DFT results

According to TPSS, Ga5AlSb4As2 (No. 8) (remark: doubtful: it includes the strain energy of another functional's geometry) has an enthalpy of formation of -0.18 eV per atom.
According to MACE-MPA-0 (machine-learned potential), CrCuNi2 (No. 22) has an enthalpy of formation of 0.10 eV per atom.
According to PET-OMAD-S (machine-learned potential), CS2 (No. 205) (remark: doubtful: it includes the strain energy of another functional's geometry) has an enthalpy of formation of 1.59 eV per atom.
According to PBEsol, Pr2HfN2S2 (I4/mmm) has an enthalpy of formation of -1.89 eV per atom.
At the HSE06 level, FePt4Zn (No. 123) (remark: doubtful: it includes the strain energy of another functional's geometry) shows an enthalpy of formation of -0.47 eV per atom.
At the SevenNet-0 (machine-learned potential) level, Ni4CuSn (C2/m) shows an enthalpy of formation of -0.09 eV per atom.
According to RPA@r²SCAN, Sr2MoRhO6 (R-3) has an enthalpy of formation of -2.27 eV per atom.
At the PBEsol level, PbSn2S3 (No. 164) shows an enthalpy of formation of -0.49 eV per atom.
At the LDA level, Ru2Ge (No. 189) shows an enthalpy of formation of 0.06 eV per atom.
At the HSE06 level, Ba3SrPb2O6 (No. 164) shows an enthalpy of formation of -2.10 eV per atom.
According to LDA, Sc3S2 (No. 166) (remark: doubtful: it includes the strain energy of another functional's geometry) has an enthalpy of formation of -1.69 eV per atom.
According to OFR2, Co3NiAl2 (Cm) (remark: doubtful: it includes the strain energy of another functional's geometry) has an enthalpy of formation of -0.20 eV per atom.
At the r²SCAN+SOC level, Pt5Cu3 (P4/mmm) shows an enthalpy of formation of -0.11 eV per atom.
According to PBEsol, TaW2BC (No. 26) has an enthalpy of formation of -0.03 eV per atom.
At the PBEsol level, Ni2CuAl5 (No. 3) shows an enthalpy of formation of -0.28 eV per atom.
At the PBEsol level, Mn3AgAl4 (No. 47) shows an enthalpy of formation of -0.15 eV per atom.
According to PBEsol, SnPb4CGe4 (I-4m2) has an enthalpy of formation of 0.55 eV per atom.
According to r2SCAN, NbCu3Al (Cmcm) has an enthalpy of formation of -0.09 eV per atom.
At the MACE-MPA-0 (machine-learned potential) level, LuTe (No. 187) shows an enthalpy of formation of -1.17 eV per atom.
At the PBEsol level, FeCo3Au3 (No. 160) shows an enthalpy of formation of 0.29 eV per atom.
At the LAK level, CdPb4S3Se2 (No. 139) shows an enthalpy of formation of -0.74 eV per atom.
According to HSE06, NbAu2Zn (Fm-3m) (remark: doubtful: it includes the strain energy of another functional's geometry) has an enthalpy of formation of -0.05 eV per atom.
According to rMS-RPBEl, MnFeCo3Ni3 (No. 38) (remark: doubtful: it includes the strain energy of another functional's geometry) has an enthalpy of formation of -0.06 eV per atom.
According to r2SCAN, full-Heusler ZrCo2Ga (Fm-3m) has an enthalpy of formation of -0.44 eV per atom.